crystal	case	method	remark	net growth per cycle (GPC) of Ni at 200 °C [atoms/nm²]	net growth per cycle (GPC) of Si at 200 °C [atoms/nm²]
thermal ALD of NiSi on Ni/Si-terminated NiSi(010) (axes b < a < c) from NiCp2, then SiHCl3, then H2	doses: 10 Pa for 2 s then 100 Pa for 10 s then 100 Pa for 10 s, with 5 s purges	a mean-field microkinetic model on optB88-vdW//rev-vdW-DF2 (worse than guessing on published processes)	this model missed its lab check; growth from the precursor alone may be false; the model has no sink for the precursor's carbon, so any that stays limits growth; some by-products' volatility is assumed; saturation is unsure, as dense layers rebuild the surface; self-limited growth, off the film's composition, with solid C favoured; not yet steady	0.78	0.32